DFT results

With GGA-PBEsol, we obtain for VRuFePt (Pmmm) (remark: doubtful) a volume of 12.9 Å³ per atom.
With SCAN+rVV10, we obtain for PdS2Br6 (#2) an energy of formation of -0.38 eV per atom.
With vdW-DF3-opt1, we obtain for Sc2RhCu (#225) a bulk modulus of 125 GPa.
Calculations on GeSi10C5 (P3m1) with GGA-PBEsol yield a volume of 14.3 Å³ per atom.